Simulation summary

When Al replacing Si adjacent to B replacing C in 4H-silicon carbide (4H polytype, charge +1, spin 1/2, on the hexagonal site of Si and the quasi-cubic site of C, about Cs symmetry, nucleus: C with 4 Si at 1.89 to 1.91 Å, 2.85 Å from the atom with the most spin, mean of 2 alike) is calculated with HSE06 (remark: this charge is never the stable one; probably depends on the cell's size), the isotropic ¹³C hyperfine coupling a is 5.88 MHz, the axial ¹³C hyperfine coupling b (A∥ = a + 2b) is 4.27 MHz, the net spin on the atom (in its Voronoi cell) is 0.039 electrons, the net s spin on the atom (in its PAW sphere) is 0.002 electrons and the net p spin on the atom (in its PAW sphere) is 0.024 electrons.
We ran HSE06 on Ag on a lattice site in cubic carbon (Fd-3m) (charge +1, spin 1, about C3v symmetry, nucleus: C with 4 C at 1.53 to 1.56 Å, 2.55 Å from the atom with the most spin, mean of 3 alike) and found that its isotropic ¹³C hyperfine coupling a is 5.99 MHz, its axial ¹³C hyperfine coupling b (A∥ = a + 2b) is -0.56 MHz, its net spin on the atom (in its Voronoi cell) is 0.016 electrons, its net s spin on the atom (in its PAW sphere) is 0.002 electrons and its net p spin on the atom (in its PAW sphere) is 0.010 electrons.